[OFR2] PtGaS (space group P2₁) (remark: doubtful: the gap is so narrow that the bands may be inverted): harmonic average of the effective mass of holes over crystal directions = 0.268 mₑ
[DFT-r2SCAN] Ba2LiOsO6 (space group Fm-3m), neutral Ba vacancy, 40-atom cell: average outward breathing displacement of the defect's nearest neighbours = 0.042 angstrom, displacement d_max of the most displaced host atom = 0.057 angstrom
[BEEF-vdW] LaPdIn₄Ga₂ (space group P4/mmm), neutral H interstitial, supercell size: 32 atoms: mean density of states in a window of roughly ±0.4 eV centred on E_F = 0.338 states/eV per atom
[DFT-r2SCAN] PbB₂Se₄ (space group I422), Bi substitutional on Se, site fraction 1/16: substitution energy E_sub = 2.64 eV
[DFT-HSE06] K₃Na₂I₅ (space group Immm), S substitutional on I (next to 4 K and 2 Na), site fraction 1/15 (remark: doubtful: two programs disagree under PBEsol): largest single-site spin moment (m_max) = 0.819 μB
[DFT-PBEsol] CaNi₂P₄ (space group Fddd): volume per atom = 15.9 Å³/atom
[DFT-HSE06] Sc₃Ga₃Al₂N₈ (space group Cmm2), Cd substitutional on Al (site 2 of 2), site fraction 1/4: calculated largest spacing between adjacent energy levels near the Fermi level = 2.224 eV, calculated ε(lowest unoccupied) − ε(highest occupied) = 0.000 eV, total spin moment m_s of the cell = 1 μB, largest single-site spin moment (m_max) = 0.192 μB
[DFT-PBEsol] Sr₃Ag₁₁ (space group C2/m): mean density of states in a window of roughly ±0.4 eV centred on E_F = 0.343 states/eV per atom